Simulation summary

- amorphous SiO2 with 4.1 OH per nm², carrying the product of O-H* + Mo(C6H6)2 → O-Mo(C6H6)(C6H6·H)*, reaction Mo(C6H6)(C6H6·H)* + H2 → MoH(C6H6)(C6H6·H)* + H* (with that H on an atom that held the fragment, and then MoC12H14 leaves to the gas), at a gas pressure of 10 Pa, in a 1.45 nm² simulation cell: transition-state theory on HSE06-D3(BJ)//r²SCAN+rVV10 (remark: not checked against measurements; a lower path may exist; an upper limit; one patch of a glass that a learned potential made; the precursor's own reaction is doubtful; the slab has a lower form; with estimated vibrations) log10 of the net rate per site in s⁻¹ at 150 °C, ignoring competing reactions -5.1, log10 of the net rate per site in s⁻¹ at 250 °C, ignoring competing reactions -2.8, log10 of the net rate per site in s⁻¹ at 350 °C, ignoring competing reactions -1.6, log10 of the net rate per site in s⁻¹ at 450 °C, ignoring competing reactions -0.9
- the gas-phase dissociative electron attachment e⁻ + COF2 → CF2⁻ + O: PBE0-D3(BJ)//ωB97X-D3(BJ) (remark: not checked against measurements) reaction threshold energy from thermochemistry at 0 K 6.58 eV
- loss of F⁺ from gas-phase CoF(NH₂)⁺ leaving neutral Co(NH₂): ωB97M-V//ωB97X-D3(BJ) (remark: not checked against measurements; a ground state's spin is unsure; spin-contaminated) E_diss at 0 K 13.48 eV
- dissociative ionization of gas-phase OCH₃ by electron impact to give HCHO⁺ + H + 2e⁻, parent molecule: methoxy radical: PBE0-D3(BJ)//ωB97X-D3(BJ) (remark: not checked against measurements) reaction threshold energy from thermochemistry at 0 K 11.74 eV
- the reaction TaBr5* + H* → TaBr4* + HBr* on Si-terminated TaSi2(10-12): r²SCAN+rVV10//rev-vdW-DF2 (remark: the same calculation in rev-vdW-DF2 missed its lab check; the barrier may be far too high, as the path may not begin at the reactant's lowest pose) activation energy relative to the separately adsorbed reactants 1.37 eV
- gaseous InF2(OH)⁻, doublet, anion of: difluoro(hydroxo)indium: ωB97X-D3(BJ) center–ligand internuclear distance R(In–F) 2.032 Å, internuclear separation R(In–O) 2.063 Å, θ_F-In-F 107 deg, minimum F-In-O angle 102 deg, max. bond angle F-In-O 109 deg
- polar orthorhombic (space group No. 29) HfO₂ co-substituted with La (3.12% of cation sites) and Gd (3.12% of cation sites) plus compensating O-site vacancies (1.56% of O sites), σ = 0, single SQS configuration, Hf₃₀LaGdO₆₃: HSE mean static relative permittivity at constant strain 21.5, κ along the long axis a (static, fixed strain) 19.2, clamped static relative permittivity along b 22.5, εc at fixed strain (static, polar axis) 22.7
- C₂H₅ on Si-terminated tetragonal MoSi₂(112): rev-vdW-DF2 closest C(ads)–Si(surf) contact 1.91 Å, length of the C–H bond in the adsorbed state 1.10 Å, r(C–C) within the adsorbate 1.53 Å
- gas-phase abstraction Ru(dmbd)(CO)3 + H → Ru(CH3C(CH2)C(CH2)CH2)(CO)3 + H2, dmbd: 2,3-dimethylbutadiene: ωB97X-D3(BJ) activation entropy ΔS‡ at 298 K and 1 bar for the doublet pathway from isolated reactants -95.8 J/(mol K), ΔE_ZPE (doublet TS minus separated reactants) -6.4 kJ/mol
- the reaction CoHCl* → CoCl* + H* on Co(0001): harmonic transition-state theory on optB88-vdW//rev-vdW-DF2 (remark: the same calculation in rev-vdW-DF2 missed its lab check on barriers) log10(k1/s⁻¹), forward step, T = 200 °C 11.2, log10(k1/s⁻¹), forward step, T = 300 °C 11.6, log10(k1/s⁻¹), forward step, T = 400 °C 11.8, log10 of the reverse rate constant in s⁻¹ at 300 °C, per site at unit coverages 11.2
- amorphous Al₂O₃ surface with an OH density of 7.2 nm⁻², reaction O-H* + Mo(NtBu)2(NMe2)2 → O-Mo(NtBu)2(NMe2)* + HNMe2 (Mo(NtBu)2(NMe2)2 = bis(tert-butylimido)bis(dimethylamido)molybdenum) at a full inhibitor layer of aniline (bound by aniline + OH* → C6H6N* + H2O; 4.5 per nm²), less one molecule per cell,, simulation cell cross-section 1.11 nm²: rev-vdW-DF2//r²SCAN+rVV10 (remark: not checked against measurements; crowded by its periodic images; from a constrained structure, not a true saddle; one patch of a glass that a learned potential made; the slab has a lower form) transition-state energy relative to the adsorbed state 6.30 eV
- Ru(0001) (clean surface), surface Ru atom (bonded to 9 Ru, and to Cl of the adsorbate; level with the adsorbate-free surface's top heavy atom; one of 4 alike) beside intact adsorbed MoO2Cl2, surface coverage 0.99 nm⁻²: RPBE ΔSCF on r²SCAN+rVV10 geometries (remark: its lab check passed, but had no case like this; partly dissociated, with a bond stretched by over 18%; at best metastable, as a reacted form is lower) Ru 3d5/2 binding energy (referenced to the Fermi level, calibrated to one measured line) 279.68 eV, Ru 3d5/2 core-level shift with respect to the substrate line -0.31 eV
- binding of Cl⁻ to [RhCl(H₂O)₅]²⁺ in aqueous solution to form [RhCl₂(H₂O)₄]⁺ and H₂O: DLPNO-CCSD(T)/CBS//B3LYP-D4 plus ωB97M-V/SMD solvation with no outer waters (remark: the same calculation in ωB97M-V/SMD missed its lab check; the method's mean absolute error on like measurements is 9.5 log units) log10 of the complex formation constant at 25 °C 15.8
- 4H-SiC in P6₃mc, H–N defect pair (Hᵢ–N_C), C_k site, net magnetic moment 0 μB when the charge is +2 and 1 μB when it is +1: HISS (remark: it has rearranged away from the named sites; one charge is never the lowest (negative U); the pair isn't bound at some charges; one vibration describes it poorly; such values missed their lab check) mean number of phonons emitted (Huang–Rhys factor) on relaxing in charge state +2 from the charge +1 geometry 21, effective harmonic phonon energy of the q = +2 potential energy curve in the +2/+1 configuration coordinate diagram 147 meV, effective harmonic phonon energy of the q = +1 potential energy curve in the +2/+1 configuration coordinate diagram 86 meV
- vapor-phase CF₃CH₂OH splitting into neutral CF₃CH₂ and OH fragments, parent molecule: 2,2,2-trifluoroethanol: B2GP-PLYP-D3(BJ)//ωB97X-D3(BJ) (remark: not checked against measurements) bond dissociation energy (BDE) at 0 K 3.93 eV
- gas-phase ion-pair formation e⁻ + FeCpH(CO) → FeCpH⁻ + CO⁺ + e⁻: ωB97M-V//ωB97X-D3(BJ) (remark: not checked against measurements) reaction threshold energy from thermochemistry at 0 K 14.09 eV
- the gas-phase silylation RuCl4 + SiH4 → Ru(SiH3)Cl3 + HCl: ωB97X-D3(BJ) length of the hydrogen–silicon bond that reacts in the second reactant 1.48 Å, Mayer bond order (MBO) of the reactive H–Si bond in the second reactant 0.96
- adsorbed antimony cluster of 4 atoms on single-layer MoS₂, unreacted with the surface: GGA-PBEsol (remark: the same calculation in r2SCAN+rVV10 missed its lab check) energy of the heaped or upright form less the flat-lying form -1.87 eV
- lanthanum vacancy on the lanthanum-terminated (331) face of C15-type Al₂La, ideal surface with the energetically preferred termination: r²SCAN + transition-state theory with r²SCAN vibrations (remark: this method missed its lab check on pure metals' adatoms; this ideal face wouldn't be stable in equilibrium) base-10 logarithm of the defect diffusion coefficient (cm²/s) parallel to [1̄10] at 300 °C -18.5, log10 of the surface mass-transport diffusivity δD (cm³/s) at 100 °C along [1̄10], stoichiometric crystal -48.8, log10 of the surface mass-transport diffusivity δD (cm³/s) at 300 °C along [1̄10], stoichiometric crystal -35.0, log10 of the surface mass-transport diffusivity δD (cm³/s) at 400 °C along [1̄10], stoichiometric crystal -31.2
- (101̄0) surface of AlN with one NH₂ group bonded to each outermost aluminum and one hydrogen atom to each outermost nitrogen, band of the rock of NH2 bonded to Al (mixed with the wag of NH2 bonded to Al; bend of NH bonded to Al and Hf; the lower in wavenumber of 2 such; one mode per cell) at the reacting site after the step N-H* + Hf(NMe2)4 → N-Hf(NMe2)3* + HNMe2, supercell cross-section 0.9 nm²: r²SCAN+rVV10 (remark: not checked against measurements; noisy force constants; the product may have lower forms; less sure, as it couples to atoms that were held) infrared intensity per cell for polarization perpendicular to the surface 0.3 km/mol
- C in Fd3̄m, Pt interstitial, μi = μi(pure element) for every species: r²SCAN with HSE06 band edges (remark: a lower state may be missing; not converged with the cell's size; not checked against measurements) midgap formation energy 23.20 eV, stable charge state q at midgap EF 0.00 e
- Si–O bond cleavage by H2O in the aluminum silicate cluster Si(OH)₃-OAl(OH)₂(H₂O) in aqueous solution, alt. to lowest path found, associative mechanism, pure H₂O, 3 additional explicit H₂O: r²SCAN-D4/SMD//B3LYP-D4 (remark: this method missed its lab check; the metal has fewer neighbors than in many solids, so may react far more easily than its film; the metal may hold too few waters; forms with a further bridge, which can be much lower, were left out) overall free-energy barrier ΔG‡ (25 °C, largest climb from the reactants or any earlier minimum) 79.2 kJ/mol
- bare TiN(100) surface, N atom (bonded to 2 C and Zr) of intact adsorbed Zr(NMe2)4, surface coverage 0.86 nm⁻²: RPBE ΔSCF on r²SCAN+rVV10 geometries (remark: not checked against measurements; the hole is probably overscreened in this small cell; a charge-transfer final state, so the main line may lie higher) shift in nitrogen 1s binding energy from that of nitrogen bonded to 2 C and Zr in gaseous tetrakis(dimethylamino)zirconium, after addition of the adsorbate-free surface's work function -1.56 eV
- gas-phase dissociative electron attachment e⁻ + Rh(thd)(CO)2 → Rh(CO)2 + thd⁻, thd: 2,2,6,6-tetramethyl-3,5-heptanedionato: ωB97M-V//ωB97X-D3(BJ) (remark: not checked against measurements) reaction threshold energy from thermochemistry at 0 K 1.40 eV
- OsAl in Pm-3m, Cl on Os's site: r²SCAN ΔV_rel, 216-site supercell 8.1 Å³, d_min(defect–Al) 2.35 Å, off-center displacement of the Cl defect atom 0.55 Å, Bader charge on the Cl point-defect atom -0.88 e
- perovskite-type SrHfO₃ with 2 Y and 1 vacancy, both on the Sr sublattice, per 8 formula units, min-energy config. found, stress = 0, SG Pm, axes apc ≤ bpc ≤ cpc: GGA-PBEsol (remark: not checked against measurements) unit-cell dimension a 4.012 Å, b lattice parameter 4.036 Å, c-axis lattice constant 4.047 Å, Vf.u. 65.52 Å³, avg. ∠M–X–M (X = anion linking MX₆ octahedra) 152.1 deg, maximum absolute deviation of the lattice angles α, β, γ from 90° 1.1 deg
- InGaZnO₄ in the amorphous phase, O atom (bonded to 2 Ga and 1 Zn at 1.78 to 1.98 Å), quenched sample no. 8, free of defects: HSE06 on r²SCAN geometries (remark: such values missed their lab check; a learned potential made the glass) ¹⁷O quadrupolar coupling constant C_Q 4.53 MHz
- bare Si(100), with buckled dimers (p(2×2)), C atom (bonded to O and W; C-O 1.14 Å, C-W 2.06 Å; one of 3 alike) of intact adsorbed W(CO)6, coverage 0.85 per nm²: r²SCAN on r²SCAN+rVV10 geometries (remark: at best metastable, as a reacted form is lower; less sure, as electrons probably drifted into a level that the hole pulls down) Bader charge of C with the core hole (hole charge included) 0.35 e, number of electrons gained by the adsorbate on core-hole formation from Bader analysis, which overestimates the charge transfer 0.25
- zinc-blende BP in F4̄3m, Ta substitutional on B, charge state +2, off-center Ta, free-carrier scattering neglected, defect concentration 1×10²⁰ cm⁻³: HSE06 (partly with r²SCAN force constants) + T-matrix and Boltzmann transport (remark: the same calculation in r2SCAN missed its lab check on dopants that give free carriers; from a small supercell, whose images affect the defect strongly) κL at 200 K 142 W/m-K, κL at 400 K 86.8 W/m-K, κL at 600 K 68.4 W/m-K
- gas-phase reaction Hdmpd → dmpd + H, Hdmpd: 2,4-dimethyl-1,3-pentadiene, dmpd: 2,4-dimethylpentadienyl: a collision-limit estimate on CCSD(T)//PBE0-D3(BJ) with Lindemann falloff (remark: not checked against measurements) log k upper limit (base 10, k in s⁻¹) at 300 °C and 100 Pa N₂ -16.0
- O(ads) on CoSi(100) with mixed Co–Si termination and 13.7 Si(ads) per nm² already present, cell cross-section 1.17 nm^2: RPBE//rev-vdW-DF2 (remark: the same calculation in rev-vdW-DF2 missed its lab check on clean surfaces) E_f (vs. H₂O(g), H₂(g)) -1.15 eV, E_ads − E_ads(clean surface), positive if weaker -1.11 eV
- pristine β-Ga₂O₃(010), surface Ga atom (bonded to 3 O; 0.4 Å below the surface's top heavy atom; one of 4 alike): r²SCAN+rVV10 (remark: the surface is metastable, as it has a lower form) shortest Ga–O bond 1.73 Å, largest bond length d(Ga–O) 1.83 Å